Computed values

crystal  space group  method  result
lithium cadmium aluminum sulfide LiCd2AlS4  I-42m, tetragonal  HSEsol  formation energy with respect to competing phases 3 meV/atom
(PBrCl2)(POBr3)  P-1, triclinic  r2SCAN+D4  formation energy with respect to competing phases 24 meV/atom
Mn3SiN4  I-42m, tetragonal  r2SCAN meta-GGA  formation energy with respect to competing phases 102 meV/atom; DOS at EF 0.25 per eV per atom
Tl3AuTeO5  P-1  r2SCAN+rVV10  formation energy with respect to competing phases 48 meV/atom
(H2O2)(Cl2)2  C2, monoclinic  r2SCAN+D4  formation energy with respect to competing phases 165 meV/atom
iron cobalt silicide Fe2CoSi  P4/nmm, tetragonal  r2SCAN meta-GGA  formation energy with respect to competing phases -3 meV/atom; DOS at EF 0.55 per eV per atom
bismuth nickel iron oxide Bi2NiFeO6  Pc, monoclinic  r2SCAN+U  formation energy with respect to competing phases 74 meV/atom
manganese(III) fluoride  P21/c, monoclinic  r2SCAN+U  formation energy with respect to competing phases -73 meV/atom
cobalt gallium aluminum oxide CoGaAl2O6  R3, rhombohedral  r2SCAN+U  formation energy with respect to competing phases 29 meV/atom
KTeO3  Ima2, orthorhombic  r2SCAN meta-GGA  formation energy with respect to competing phases 24 meV/atom
Cr-Fe-Ni compound CrFeNi2  P42/mmc, tetragonal  r2SCAN meta-GGA  formation energy with respect to competing phases 93 meV/atom; DOS at EF 0.80 per eV per atom
sodium bismuth sulfide  C2, monoclinic  HSE06+D3  formation energy with respect to competing phases 14 meV/atom
La-Co compound LaCo3  R-3m, rhombohedral  r2SCAN meta-GGA  formation energy with respect to competing phases -16 meV/atom; DOS at EF 0.81 per eV per atom
ThCl2F2  C2/m  r2SCAN+rVV10  formation energy with respect to competing phases 30 meV/atom
aluminum tantalum oxide Al2Ta4O13  C2/m, monoclinic  DFT (PBE)  formation energy with respect to competing phases 15 meV/atom
LiTi2Cl6  R3  r2SCAN+U+rVV10  formation energy with respect to competing phases 27 meV/atom
lanthanum gadolinium oxide  P3m1, trigonal  r2SCAN meta-GGA  formation energy with respect to competing phases 30 meV/atom
manganese oxyhydroxide  Pmn21, orthorhombic  r2SCAN+rVV10  formation energy with respect to competing phases -24 meV/atom
ordered NbSe1.5S0.5  P3m1, trigonal  optB86b-vdW  formation energy with respect to competing phases 15 meV/atom; DOS at EF 1.02 per eV per atom
zirconium tin boride Zr5Sn3B  P63/mcm, hexagonal  r2SCAN meta-GGA  formation energy with respect to competing phases -32 meV/atom; DOS at EF 0.54 per eV per atom
Ga2GeSe  P-4m2, tetragonal  r2SCAN meta-GGA  formation energy with respect to competing phases 17 meV/atom
iron telluride  P42/mmc, tetragonal  r2SCAN meta-GGA  formation energy with respect to competing phases 479 meV/atom; DOS at EF 0.30 per eV per atom
Ti-Nb-Mo-Cu compound Ti6Nb7Mo3Cu2  P4mm, tetragonal  r2SCAN meta-GGA  formation energy with respect to competing phases 49 meV/atom; DOS at EF 1.25 per eV per atom
lithium metaphosphate  Pbcm, orthorhombic  r2SCAN+D4  formation energy with respect to competing phases 35 meV/atom